Computed values

Formula & Symmetry & System & Functional & Remark & Result \\
\hline
gas-phase dissociative ionization e⁻ + La(vinyl)3 → La(vinyl)2⁺ + C2H3 + 2 e⁻ & - & - & CCSD(T)//ωB97X-D3(BJ) & not checked against measurements & thermochemical threshold E_th(0 K) 8.17 eV \\
reaction of HF with In(OH)2(H2O)–AsH2 (model compound for InAs) that cleaves the In–As linkage in aqueous solution & - & extra explicit waters: 2, etchant: 1 M, path: new group binds to the metal first & ωB97M-V/SMD//B3LYP-D4 & this method missed its lab check; includes the metal's uptake of water; the metal may hold too few waters & Gibbs free energy of the product complex relative to the separated reactants at 25 °C 14.0 kJ/mol \\
N vacancy with added S near the interface of Si3N4 on the polar faces of GaN & - & 1.2 Å deep in a-Si3N4 on Ga-face GaN (0001), interface 1 & DFT (r2SCAN) & one site in one model; not checked against measurements & sulfur binding energy (positive when bound, relative to the free atom) for a charge-conserving reaction at q = +1 5.46 eV; energy gain upon attaching an isolated sulfur atom with the electron chemical potential at the VBM of GaN 4.96 eV; energy gain on capture of a neutral S atom from vacuum (Fermi level at the centre of the GaN gap, positive if exothermic) 5.46 eV; binding energy with respect to free atomic sulfur for a Fermi level at the GaN conduction-band edge (positive means favourable) 5.17 eV \\
4H-SiC & - & defect pair of phosphorus replacing silicon and sulfur replacing carbon, 4H polytype, charge +1, Cs symmetry, local vibrational mode: the 3rd highest of 3, mostly of atoms other than the defect's P, in a phonon gap & PBEsol at r2SCAN's lattice & its lab check passed, but had no case like this & vibrational frequency in the harmonic approximation 674 cm^-1 \\
monoclinic ZrO2 & No. 14 & defect pair of magnesium replacing zirconium and yttrium replacing zirconium, charge 0, spin 1/2, about C1 symmetry, nucleus: Mg with 6 O at 1.98 to 2.30 Å, part of the defect, 2.3 Å from the atom with the most spin & r2SCAN on HSE06 geometries & - & ²⁵Mg quadrupolar coupling constant C_Q 4.58 MHz; Voronoi spin population of the atom 0.002 electrons \\
hydroxylated (001) surface of monoclinic HfO2 with 7.6 bridging OH groups per nm² & - & O atom (bonded to H and C; donating an H bond to O) of intact adsorbed acetylacetone (enol), surface coverage 0.95 nm⁻² & HSE06 ΔSCF on r2SCAN+rVV10 geometries & its lab check passed, but had no case like this; at best metastable, as a reacted form is lower & O 1s core-level binding energy (CLBE, from the surface's pre-adsorption vacuum level, aligned to one measured peak) 537.99 eV; O 1s chemical shift referenced to the substrate's own O 1s line 2.68 eV \\
periclase (MgO) & - & defect pair of lithium replacing magnesium and nitrogen replacing oxygen, charge 0, spin 1, about C2v symmetry, nucleus: O with 5 Mg at 2.06 to 2.09 Å and 1 Li at 2.16 Å, 2.98 Å from the atom with the most spin, mean of 4 alike & r2SCAN on HSE06 geometries & - & e²qQ/h for ¹⁷O -0.52 MHz; Voronoi spin population of the atom 0.038 electrons \\
amorphous In-Ga oxide (In:Ga = 1:2) & - & O atom (bonded to 3 Ga; 2.79 Å from the defect) at an O vacancy holding one H (charge +1; as H on metal; the missing O was bonded to 3 Ga; nearest metals Ga at 1.7 Å, Ga at 1.9 Å, Ga at 2.2 Å, In at 3.2 Å and Ga at 3.7 Å) & HSE06 on r2SCAN geometries & such values missed their lab check; a learned potential made the glass; includes a lasting rearrangement of the glass & ¹⁷O NMR quadrupolar coupling parameter C_Q 6.81 MHz \\
interstitial H near the interface of amorphous Al2O3 on bixbyite In2O3(001) & - & 2.6 Å into the bixbyite In2O3 from interface 2, bonded to 1 O at charge +1, bonded to 1 Al + 1 In at charge -1 & hybrid DFT (HSE06) & one site in one model; this method missed its lab check & isotropic part of the 1H hyperfine tensor at the atom with the largest spin, charge state 0 1206.3 MHz \\
cation-codoped polar orthorhombic HfO2 containing Al (6.25% of cation sites) and Mo (3.12% of cation sites) & - & relaxed lattice parameters and positions (zero stress), one Hf29Al2MoO64 SQS, no configurational averaging & hybrid DFT (HSE06) & not checked against measurements & unit-cell dimension a 5.284 Å; b-axis lattice parameter 5.001 Å; c-axis length 5.046 Å \\
InGaAs2 & - & recoiling In atom, CuAu-ordered zinc blende structure, bonded to 4 As, 144-atom cell at 0 K, kicked along [-0.52 -0.3 1], 24° from pointing at a bonded neighbour, on a line that passes 1.1 Å from the As atom 2.4 Å ahead, one trajectory after a recoil of 17.2 eV & r2SCAN molecular dynamics & - & PKA displacement magnitude Δr(t = 73.37 fs) 2.40 Å; PKA displacement magnitude Δr(t = 115.82 fs) 3.09 Å; PKA displacement magnitude Δr(t = 167.99 fs) 3.36 Å; PKA displacement magnitude Δr(t = 250.49 fs) 3.20 Å; PKA displacement magnitude Δr(t = 377.99 fs) 2.24 Å; PKA displacement magnitude Δr(t = 557.99 fs) 0.69 Å \\
a-In-Ga-O (cation ratio In:Ga = 1:5) & - & Ga atom (bonded to 4 O; 1.62 Å from the defect) at an O vacancy with one H 3.2 Å away (charge -1; as H on metal; the missing O was bonded to 3 Ga; the metals nearest to the vacant site are Ga at 1.6 Å, In at 1.8 Å, Ga at 2.1 Å, Ga at 3.1 Å and Ga at 3.4 Å) & HSE06 on r2SCAN geometries & such values missed their lab check; a learned potential made the glass; metals trap two of the electrons, and in HSE06 such forms are almost never as stable as charge +1 & ⁷¹Ga C_Q -21.8 MHz \\
elementary step HCOOH* → CHOH* + O* on EtCp-covered Rh(211) (1.7 EtCp nm⁻²) & - & A = 1.78 nm² & harmonic transition-state theory on RPBE//rev-vdW-DF2 & - & log10(k_1/s⁻¹), forward step, T = 200 °C 0.2; log10(k_1/s⁻¹), forward step, T = 300 °C 2.3; log10(k_1/s⁻¹), forward step, T = 400 °C 3.7; log10 k_b (s⁻¹ per site, unit coverages) at 300 °C -0.1 \\
ZnEt2 adsorbed on bare tetragonal SrTiO3(001), TiO2-ended & - & adsorbed as the whole molecule, 0.83 per square nanometre & ωB97M-V//r2SCAN+rVV10 & not checked against measurements; the real surface's reconstruction is left out; at best metastable, as a reacted form is lower in r2SCAN+rVV10 & adsorbate binding energy E_b (more negative = stronger binding) -1.59 eV \\
the reaction 8/3 CoAl(s) + Co(tmeda)Cl2(g) → 2/3 AlCl3(s) + 2 AlN(s) + 11/3 Co(s) + 2 C(s) + 4 CH4(g) & - & tmeda: tetramethylethylenediamine & RPBE//rev-vdW-DF2 & this method missed its lab check, putting depositions too far uphill & ΔE_rxn (electronic) -6.34 eV; Δ_rG at 200 °C, p_i = 1 bar for every gas -8.43 eV; Δ_rG at 300 °C, p_i = 1 bar for every gas -8.78 eV; Δ_rG at 400 °C, p_i = 1 bar for every gas -9.12 eV \\
PtCl2(CO)2 + PH3 → PtH(PH2)Cl2(CO)2 (gas phase, oxidative addition) & - & - & ωB97M-V//ωB97X-D3(BJ) & - & κ_Eck at 100 °C for the highest-lying TS 1; κ_Eck at 200 °C for the highest-lying TS 1; κ_Eck at 300 °C for the highest-lying TS 1; κ_Eck at 400 °C for the highest-lying TS 1 \\